Calculations on Al on Si's site with added H near the interface of nitrided SiO2 on 4H-SiC(11-20) (2.1 Å into the 4H-SiC from interface 1) with HSE06 hybrid DFT (remark: one site in one model; its depth differs with its charge) yield a net spin polarization N↑ − N↓ in charge state -2 of 0.00 Bohr magnetons.